Calculated properties

DFT-r2SCAN predicts that F_i at the Al₃Sc(111)/Ti(0001) CSL interface (one solute atom per 0.87 nm², with Ti strained -1.6% and -1.6% to fit a 1:4 surface-cell match at 0° rotation) (remark: not checked against measurements; an idealized interface, with no sites tried inside the Ti; the conductor would break within itself first) has a free-surface segregation energy from an interstitial site in bulk Al3Sc (negative if bound) (solute on the Ti fracture surface) of -3.59 eV. DFT-r2SCAN predicts that interstitial N at the coincidence interface of Al3Sc(111) with N-terminated TiN(111) (one solute per 0.87 nm² of interface, lattice-matched at 1:4 surface cells with a 0° twist, mismatch strain of -3.4% and -3.4% taken up by TiN) (remark: not checked against measurements; an idealized interface, with no sites tried inside the TiN; the conductor would break within itself first) has a free-surface segregation energy from an interstitial site in bulk Al3Sc (negative if bound) (solute on the Al3Sc fracture surface) of -0.70 eV. DFT-r2SCAN predicts that interstitial H at the coincidence interface of Al3Sc(111) with Ru(0001) (one solute atom per 0.87 nm², matched at 3:13 surface cells, rotated by 16.1°, Ru strained by 2.7% and 2.7%) (remark: not checked against measurements; an idealized interface, with no sites tried inside the Ru; the conductor would break within itself first) has a free-surface segregation energy from an interstitial site in bulk Al3Sc (negative if bound) (solute on the Al3Sc fracture surface) of -1.24 eV. DFT-r2SCAN predicts that interstitial F at the metastable form of the coincidence interface of Al3Sc(111) with N-terminated wurtzite AlN(000-1) (one solute per 1.16 nm² of interface, lattice-matched at 4:13 surface cells with a 13.9° twist, mismatch strain of 3.2% and 3.2% taken up by AlN) (remark: not checked against measurements; an idealized interface, with no sites tried inside the AlN; the clean interface may be only metastable; the conductor would break within itself first; the fracture surfaces are metastable) has a free-surface segregation energy from an interstitial site in bulk Al3Sc (negative if bound) (solute on the Al3Sc fracture surface) of -4.21 eV.